Simulation summary

According to DFT (LDA), the anatase polymorph of TiO₂ with 1 O-site vacancy and substitution of 1 Ti by Be per 12 formula units (most stable of the configurations considered, cell and ions relaxed without stress, Cm (No. 8), a ≤ b along the ideal anatase axes) (remark: not checked against measurements) has an a of 3.649 Å, a b of 3.736 Å, a c of 9.640 Å, a cell volume divided by the number of formula units of 32.84 Å^3 and a largest absolute difference between a cell angle and 90° of 1.3 °.
According to DFT-r2SCAN, an O atom (bonded to 2 In and 2 Ga; 2.46 Å from the defect) at an O vacancy holding two H (charge 0; as two H on metals; the missing O was bonded to 2 In and 1 Ga; nearest metals Ga at 1.8 Å, In at 2.3 Å, Zn at 2.8 Å, In at 2.9 Å and Zn at 3.5 Å) in melt-quenched amorphous InGaZnO₄ (quench rate 270 K/ps) (remark: such values missed their lab check; a learned potential made the glass; includes a lasting rearrangement of the glass) has a NQCC C_Q for ¹⁷O of 3.76 MHz and a quadrupolar asymmetry of 0.49.
According to LAK on r2SCAN geometries, an H atom (neighbours Ga at 1.60 Å (which has 3 O), Zn at 1.84 Å (3 O); nearest O at 2.58 and 2.60 Å) at an O vacancy holding one H (charge +1; as H on metal; the missing O was bonded to 2 Ga and 2 Zn; nearest metals Ga at 1.9 Å, Zn at 2.0 Å, Zn at 2.3 Å, Ga at 2.4 Å and Ga at 3.2 Å) in amorphous gallium-zinc oxide (5:1 Ga:Zn) (remark: such values missed their lab check, which had only other elements; a learned potential made the glass) has a C_Q (e²qQ/h) of ²H of 0.090 MHz and a quadrupolar asymmetry of 0.02.
According to rev-vdW-DF2, cleavage of hydrogen from surface-bound CH₃NH, with CH₃N and H both staying adsorbed, on C54-TiSi₂(111) terminated by silicon has a length of the breaking N-H bond in the transition state of 1.48 Å, a magnitude of the TS imaginary frequency with the slab atoms held fixed of 1315 1/cm, a net Bader charge of the adsorbate at the transition state of -1.23 e and a change in forward activation energy on including zero-point energy of -0.20 eV.
At the ωB97M-V//ωB97X-D3(BJ) level, the gas-phase dissociative ionization e⁻ + MoO2Cl(NMe2) → MoOCl(NMe2)⁺ + O + 2 e⁻ (remark: not checked against measurements) shows a 0 K thermochemical threshold energy of 13.77 eV.
According to r2SCAN+rVV10, the reaction O-InMe2* + NH2 → O-InMe(CH2)* + NH3 (hydrogen abstraction by a radical; following O-H* + InMe3 → O-InMe2* + CH4; the grafted In is bonded to one O and one OH of the surface) on α-cristobalite SiO₂(101) surface with 4.9 single silanol groups/nm² (1.63 nm² supercell) (remark: not checked against measurements) has a reaction energy from separated reactants to separated products of -0.24 eV, an energy of the adsorbed products relative to the separated reactants, prior to desorption of -0.47 eV and an energy change on desorption of the product molecule (adsorbed → gas) of 0.23 eV.
At the a collision-limit estimate on ωB97M(2)//PBE0-D3(BJ) level, the gas-phase reaction [Be(NEt2)2]2 → 2 Be(NEt2)2 (remark: not checked against measurements) shows a log10 k∞ (s⁻¹), upper bound, 200 °C of 0.0, a log10 k∞ (s⁻¹), upper bound, 300 °C of 3.9 and a log10 k∞ (s⁻¹), upper bound, 400 °C of 6.6.
According to CCSD(T)//ωB97X-D3(BJ), the gas-phase dissociation CrO2(OH)2 → CrO(OH)2 + O (remark: not checked against measurements; some of this molecule's thresholds have a large triples correction) has a ΔE_diss(0 K) of 4.85 eV.
At the LC-ωPBE-D3(BJ)/SMD//B3LYP-D4 level, the aqueous cleavage of the Si-Si bond of Si(SiH3)2(OH)-SiH3 (a cluster model of silicon) by NH3 (3 further explicit waters, etchant at 1 mol/L, direct path with no adduct) (remark: this method missed its lab check; the change with temperature is unreliable) shows a base-10 logarithm of the per-bond Eyring rate in s⁻¹ at 80 °C and an etchant concentration of 1 mol L⁻¹ of -8.4.
According to RPBE ΔSCF on r2SCAN+rVV10 geometries, an N atom (bonded to 2 C and Si, and to Ru of the surface) of intact adsorbed SiMe3(NMe2) on bare Ru(0001) surface (at a coverage of 0.99/nm²) (remark: not checked against measurements) has a N 1s core-electron binding energy shift (ΔCEBE) from N with 2 C and one Si as bonded neighbours in an isolated DMATMS molecule, adsorbate-free work function added of 0.53 eV.
At the DFT-HSE06 level, C on Se's site in free-standing monolayer 1T-SnSe2 (remark: the same atoms are lower as another defect; such sites, shapes and spins missed their lab check) shows an overall spin moment when the charge is +2 of 0.0 μB, a distance from C to the nearest Se atom, charge state q = +2 of 1.97 Å, a Bader net charge on carbon in charge state +2 of -0.97 e, an overall spin moment when the charge is +1 of 1 μB, a distance from C to the nearest Se atom, charge state q = +1 of 1.85 Å and a Bader net charge on carbon in charge state +1 of -0.97 e.
According to DFT-r2SCAN, the Σ53 (6-41)[11-2] symmetric tilt grain boundary in diamond-cubic Si (remark: from thin grains and few k-points, so it can be tenths of an eV off; may depend on the cell's size) has an EHO − E_VBM(bulk) of -0.05 eV and a lowest unoccupied level relative to the bulk conduction band minimum of 0.15 eV.
At the LAK + defect scattering theory level, silicon-site chlorine in diplatinum silicide (space group I4/mmm, No. 139) (remark: not checked against measurements) shows a Tr(Δρ0)/(3c) (c → 0) of 24.0 μΩ cm per at.%.
At the PBEsol ΔSCF on r2SCAN geometries level, the nitrogen–aluminum complex (N_O–Al_Zn) in wurtzite zinc(II) oxide (space group P6₃mc, No. 186) (charge 0, atom: O with 1 Al at 1.81 Å and 3 Zn at 2.01 to 2.05 Å, 1.8 Å from the defect) (remark: such values missed their lab check) shows an O 1s core-level shift (CLS) referenced to the ideal bulk crystal of 0.46 eV.
According to rev-vdW-DF2, the (101̄0) face of pentatitanium trisilicide (space group P6₃/mcm, No. 193) (outer planes as cut: Si2/Ti2/Ti2/Ti2Si2 at depths of 0.0/0.4/0.9/2.5 Å) (remark: not checked against measurements) has a WF of 4.75 eV. Measurements on Ti5Si3 (P63/mcm) find a work function of 3.71 eV.
At the RPBE on r2SCAN+rVV10 geometries level, a single Fe atom adsorbed on a free-standing 1H-MoS₂ monolayer containing one substitutional Nb at one Mo site (remark: the same calculation in r2SCAN+rVV10 missed its lab check) shows a binding energy at the most stable site, relative to the free atom (positive = bound) of 2.77 eV and an energy of the lowest-energy site referenced to the adatom on the pristine sheet of -1.20 eV.
According to RPBE//rev-vdW-DF2, the elementary step TaCl₅* + AlI₂* → TaCl₄* + AlClI₂* on Al-terminated Al₃Ta(110) has an Ea relative to separately adsorbed reactants of 0.29 eV.
At the rev-vdW-DF2 on r2SCAN+rVV10 geometries level, one H2O molecule in amorphous phase of HfAl₂O₅ (remark: not checked against measurements; a learned potential made the glass; for the intact gas, which may also react with the glass; may be too low, as a cell with no path isn't counted; in some cells counted from a lower form of the glass, or the gas reacts beyond the saddle) shows a median Ea for diffusion (highest transition state on the easiest route through the glass vs. the most stable site, n = 2 cells) of 2.62 eV.
According to r2SCAN ΔSCF on r2SCAN+rVV10 geometries, a surface Cu atom (bonded to 9 Cu, and to P of the adsorbate; 0.1 Å above the adsorbate-free surface's top heavy atom) beside intact adsorbed PMe3 on bare Cu(111) (coverage 1.14 per nm²) (remark: its lab check passed, but had no case like this) has a Cu 2p3/2 binding energy (referenced to the Fermi level, calibrated to one measured line) of 933.10 eV, a XPS chemical shift of Cu 2p3/2 from the substrate component of 0.30 eV, a Cu 2p3/2 initial-state shift vs. the substrate line of 0.50 eV and a core-hole screening contribution to the Cu 2p3/2 BE shift relative to the substrate signal of -0.20 eV.
At the DFT-r2SCAN level, S at the coincidence interface of Rh(111) with β-Si3N4(0001) (most stable site, one solute atom per 1.56 nm², matched at 25:3 surface cells, rotated by 30°, Si3N4 strained by 2% and 2%) (remark: an idealized interface, with no sites tried inside the Si3N4) shows a closest S-Rh separation at the solute atom of 2.37 Å, a q_Bader of the S solute of -0.36 e and a S solute Voronoi volume of 13.9 Å^3.
At the r2SCAN on r2SCAN+rVV10 geometries level, the reaction Si-O + HCl → Si-Cl + H-O of one molecule with one Si-O bond in Si₂₇C₁₈O₄₅H₅₄ model of porous organosilicate glass (SiCOH) with two methyls for every three silicon atoms (one bond selected for low ETS, r = 1.64 Å, θ(Si–O–Si) = 133°, nearest neighbors of attacked Si: 3 O and 1 C, of leaving O: 2 Si) (remark: the same calculation in r2SCAN+rVV10 missed its lab check on reaction energies; the glass is a bond-switching model) shows a ΔrE relative to the infinitely separated molecule and glass, negative if exoergic of 0.24 eV.
According to CCSD(T)//ωB97X-D3(BJ), electron-impact ion-pair formation from gas-phase ClCN giving N⁺ and CCl⁻ (parent molecule: cyanogen chloride) (remark: not checked against measurements) has a 0 K thermochemical threshold energy of 21.12 eV.
According to RPBE//r2SCAN+rVV10, the reaction N-SiH2I* + H → N-SiHI* + H2 (hydrogen abstraction by a radical; following N-H* + SiH2I2 → N-SiH2I* + HI; the grafted Si is bonded to one NH of the surface) on β-Si3N4(0001) with 6.0 NH2 and 6.0 NH per nm² (1.50 nm² cell) (remark: not checked against measurements; no saddle was found) has an overall energy barrier including desorption (largest rise from any state to a subsequent one) of 0.11 eV.
According to DFT-r2SCAN, the hydrogen–aluminum complex (Hᵢ–Al_Zr) in baddeleyite (zirconium oxide) (charge -2, atom: Zr with 1 H at 1.96 Å and 7 O at 2.10 to 2.34 Å, 2.0 Å from the defect) has a ground-state Bader charge of Zr of 2.57 e and a change in Zr Bader charge relative to the perfect crystal of -0.09 e.
At the B2GP-PLYP-D3(BJ)//ωB97X-D3(BJ) level, the gas-phase dissociative ionization e⁻ + RuCp(allyl)(CO) → RuCp(CO) + allyl⁺ + 2 e⁻ (remark: not checked against measurements) shows a 0 K thermochemical threshold energy of 11.93 eV.
At the DFT-HSE06 level, a vacancy of Se in free-standing monolayer MoSSe (Janus 2H) (remark: such sites, shapes and spins missed their lab check) shows an overall spin moment when the charge is +1 of 1 μB, an overall spin moment when the charge is 0 of 0.0 μB and an overall spin moment when the charge is -1 of 1 μB.
According to ωB97M-V//ωB97X-D3(BJ), the gas-phase dissociation Mo(NtBu)H⁻ → MoH⁻ + NtBu (remark: not checked against measurements; a ground state's spin is unsure) has a ΔE_diss(0 K) of 4.35 eV.
According to rev-vdW-DF2//r2SCAN+rVV10, the reaction Al(CH3)* + F* + CH4(g) → Al(CH3)2* + HF(g) at a top Al atom (originally bonded to 3 F and 3 O) on fluorinated α-Al2O3(0001), with 10.2 F per nm² (in a rebuilt form of the surface, 1.37 nm² cell) (remark: not checked against measurements; a state may be metastable; the starting site has a lower form; the surface has many rebuilt forms, and lower ones may exist) has a ΔE of ligand uptake of 3.06 eV.
At the DFT-PBEsol level, an N interstitial at the Σ3 (111)[11̄0] symmetric tilt grain boundary of CsCl-type NiAl (solute coverage of 1.76 nm⁻²) (remark: not checked against measurements) shows a most-stable-site segregation energy, bulk NiAl same-site reference, negative when bound of -1.16 eV.
According to B3LYP-D4/C-PCM, the first transition state in the aqueous cleavage of the Si-Si bond of Si(OH)F-Si on an edge of a ten-atom cage cut from silicon and capped with H, as on a (100) face (a cluster model of silicon) by HF2⁻ (3 further explicit waters, etchant at 1 mol/L, associative path; at this point: Si-F forms) has an interatomic distance r(Si-Si) for the bond to the departing group of 2.349 Å, an imaginary frequency (absolute value) of 95 1/cm, a length of the forming Si–F bond of 2.373 Å and an angle between the incoming and leaving groups at the reaction center of 80 °.
At the DFT-r2SCAN level, a Zn atom (neighbours O at 1.99, 1.99, 2.07, 2.16 and 2.43 Å; nearest metal Ga at 2.75 Å) in amorphous oxide with a metal composition of In:Ga:Zn = 2:2:1 (quenched, defect-free, sample ID 6) (remark: not checked against measurements; a learned potential made the glass) shows an initial-state Zn 1s core-level shift (CLS) from the mean Zn binding energy in the defect-free film of 0.15 eV.
At the transition-state theory on optB88-vdW//r2SCAN+rVV10 level, the reaction WF6 → WF5* + F* on bare Mo(110) (1.12 nm² cell, gas at 10 Pa) (remark: r2SCAN+rVV10 missed its lab check on sticking probabilities; a higher saddle may lie on the way; a lower path may exist; the adsorbed molecule has a nearly broken bond; the product can fall back, so it assumes a further step that takes 1 s) shows a log10 of the site-normalized net reaction rate in s⁻¹ at 150 °C, with competing channels neglected of 3.3, a log10 of the site-normalized net reaction rate in s⁻¹ at 250 °C, with competing channels neglected of 2.7, a log10 of the site-normalized net reaction rate in s⁻¹ at 350 °C, with competing channels neglected of 2.3 and a log10 of the site-normalized net reaction rate in s⁻¹ at 450 °C, with competing channels neglected of 2.0.